First-principles data

Crystal & Space group & Functional & Result \\
\hline
Sc₆MnSb₂(10-10) & P-62m & r2SCAN & surface energy per unit area 1.08 J m-2 \\
manganese distannide & I4/mcm & r2SCAN & minimum anti-site pair energy 1.66 eV \\
LiSb₃O₈ & P2₁/c & r2SCAN & self-trapped hole (STH) level above Ev 1.32 eV; stabilisation energy of the self-trapped hole relative to the delocalised hole 0.30 eV; O-centered hole polaron level depth 1.32 eV \\
Te₂Br₂Cl₂ & P1 & r2SCAN+rVV10 & E_f -0.47 eV/atom \\
In2SbP & P-4m2 & HSE06 & calculated min. direct gap 0.39 eV \\
Ti₃Ge(100) & I-4 & r2SCAN+rVV10 & workfunction 3.89 eV \\
cadmium gallate spinel & - & r2SCAN+rVV10 & cell volume per atom 11.3 A^3/atom \\
ScZnIn & P6₃mc & r2SCAN & cell volume per atom 20.1 A^3/atom \\
Sc₁₅SnGe₃₂ & Cm & r2SCAN & magnetization M 0.00 Bohr magnetons per atom \\
potassium metathiosilicate & C2/m & HSE06 & calculated min. direct gap 3.90 eV; density ρ 2.00 g/cm³; E_compound − E_competing phases -31 meV/atom \\
TiNiSi-type NbOsSi(013) & - & r2SCAN & workfunction 4.50 eV \\
Zr₅N₂ & C2/c & PBEsol & incompressibility 156 GPa \\